a cluster of 4 Nb atoms on a MoTe2 monolayer (unreacted on the surface) was studied in rev-vdW-DF2 (remark: the same calculation in r2SCAN+rVV10 missed its lab check), where its heaped or upright minus flat-lying energy difference equals -0.51 eV.
the In cluster of 2 atoms on β-Si3N4(10-10) carrying 4.5 NH2/nm² and 4.5 NH/nm² (unreacted on the surface) was studied in rev-vdW-DF2 (remark: the same calculation in r2SCAN+rVV10 missed its lab check; may include a change of the surface itself), where its heaped or upright minus flat-lying energy difference equals 0.23 eV.